Simulation summary

* cubic strontium fluoride [#225], at p = 15 GPa: SCAN (remark: doubtful) hole mass (harmonic mean over directions) 2.950 m_e
* Na3As-type sodium antimonide: DFT-LDA hole mass (harmonic mean over directions) 0.199 m_e